orthorhombic NbWO₄ [Cmmm], N incorporated on the O sublattice (N_O) (next to 1 Nb and 2 W), doped with 12.5% nitrogen
functional: PBEsol
remark: doubtful: the cells may differ in a second way, such as a distortion that only some of them made, so their differences needn't come from the stated change
lattice constant a: 6.905 Å
lattice constant b: 6.971 Å
lattice constant c: 2.855 Å
mean distance from the doped site to its 3 nearest neighbours: 1.951 Å
change in volume per atom: 1.055 %

cubic SrTiO3 [Pm-3m], Zr substituting for Ti, 1 in 8
functional: PBEsol
lattice constant a: 3.923 Å
mean distance from the doped site to its 6 nearest neighbours: 2.031 Å
change in volume per atom: 2.449 %

orthorhombic IrRuW₂O₈ [Cmm2]
functional: PBEsol
lattice constant a: 6.771 Å
lattice constant b: 6.771 Å
lattice constant c: 5.693 Å

rhombohedral Zn₂STe [R3m], Cu incorporated on the Zn sublattice (Cu_Zn) (next to 3 S and 1 Te), 1 out of 14
functional: PBEsol
lattice constant a: 3.996 Å
lattice constant c: 20.04 Å
mean distance from the doped site to its 4 nearest neighbours: 2.406 Å
change in volume per atom: -1.720 %